KLaSe2 (P-3m1) | G0W0+BSE (remark: doubtful) | binding energy of the lowest direct exciton 0.583 eV | energy of the lowest bright exciton 3.515 eV | refractive index at 589 nm with excitons 2.371
SrPbSn2O6 (R3) | HSE06+BSE | binding energy of the lowest direct exciton 0.472 eV | energy of the lowest bright exciton 3.403 eV | refractive index at 589 nm with excitons 2.233
MgCN2 (Pnma), P = 6 GPa | HSE06+BSE | binding energy of the lowest direct exciton 1.209 eV | energy of the lowest bright exciton 5.068 eV | refractive index at 589 nm with excitons 1.921
powellite (CaMoO4), +1.5% [110] uniaxial strain | HSE06+BSE | binding energy of the lowest direct exciton 1.419 eV | energy of the lowest bright exciton 3.956 eV | refractive index at 589 nm with excitons 2.075 [measured: unstrained CaMoO4 (powellite, I41/a): refractive index = 1.97 (at 589 nm, anisotropic crystal)]
h-BN (P63/mmc), +1.2% biaxial strain parallel to (0001) | HSE06+BSE | binding energy of the lowest direct exciton 0.792 eV | energy of the lowest bright exciton 5.132 eV | refractive index at 589 nm with excitons 2.189 [measured: unstrained BN (3-coordinated, P63/mmc): refractive index = 1.952 (at 589 nm, mean over crystal directions); unstrained BN (hexagonal, P63/mmc): exciton binding energy = 150 meV, or 0.15 eV (approximate)]
antifluorite Li2O, [001]–[110] shear strain: +2.25% | HSE06+BSE | binding energy of the lowest direct exciton 0.966 eV | energy of the lowest bright exciton 6.179 eV | refractive index at 589 nm with excitons 1.824 [measured: unstrained Li2O (antifluorite (C1), Fm-3m): refractive index = 1.644 (at 589 nm)]
RbSr2TaO5 (Immm) | G0W0+BSE | binding energy of the lowest direct exciton 1.065 eV | energy of the lowest bright exciton 5.127 eV | refractive index at 589 nm with excitons 1.982
anatase-type ZrO2, -1.2% biaxial strain parallel to (110) | HSE06+BSE | binding energy of the lowest direct exciton 0.508 eV | energy of the lowest bright exciton 5.197 eV | refractive index at 589 nm with excitons 2.152 [measured: unstrained ZrO2 (cubic, Fm-3m): refractive index = 2.1588 (at 587.566 nm, 298 K, yttria-stabilised cubic zirconia)]